DFT results

1. BiSb5Se9 (Cm): HSE12 calculated band gap 0.67 eV
2. Zr2Ti2C3 (zirconium titanium carbide) (C2/m), (0 0 1) surface plane, t_film = 10.5 Å: PBEsol calculated band gap 0.00 eV
3. CoNi3Cu2 (P-3m1): HSE06 calculated band gap 0.00 eV
4. Rb2SrSnTe4 (rubidium strontium tin telluride) (I-42m): HSE06 calculated band gap 2.02 eV
5. Y4InGa3Al8 (I4/mmm): r2SCAN calculated band gap 0.00 eV
6. WReSe4 (Pmmn), sheet, 2 layers: HSE06+D3(BJ) calculated band gap 0.00 eV
7. (0 1 0)-oriented TiSi2C3 surface (Imm2), t_film = 9.6 Å: GW (G₀W₀@r²SCAN) calculated band gap 1.24 eV
8. WCoNi2 (I4/mmm), (100) surface, 3.5 Å film: HSE03 calculated band gap 0.00 eV
9. TiFeCuAl intermetallic (F-43m), (1 1 0) surface plane, t_film = 16.6 Å: LDA calculated band gap 0.00 eV
10. Cs3Rb2I5, (100) film, about 8 Å thick ({211} on the underlying cubic axes): sX-LDA calculated band gap 3.18 eV
11. Li6AsBi (Amm2): PBEsol calculated band gap 0.21 eV
12. (0 1 0)-oriented Ga2NP surface (Cm), t_film = 8.8 Å: PBEsol calculated band gap 0.55 eV